1. amorphous phase of InGaZnO4 (3 K/ps quench), O atom (neighbours Ga at 1.93 Å (which has 5 O), Ga at 1.99 Å (5 O), In at 2.26 Å (6 O), In at 2.27 Å (6 O); 1.67 Å from the defect) at an O vacancy (charge +2; the missing O was bonded to 3 Ga; nearest metals Ga at 1.6 Å, Ga at 2.1 Å, Ga at 2.7 Å, Ga at 2.7 Å and In at 3.2 Å): r2SCAN with half a core hole (remark: such values missed their lab check; a learned potential made the glass; includes a lasting rearrangement of the glass) ΔE_onset (O K-edge XAS, relative to the same atom without the defect) 0.38 eV, E_centroid(with defect) − E_centroid(without defect) for the same atom's O K-edge absorption 0.16 eV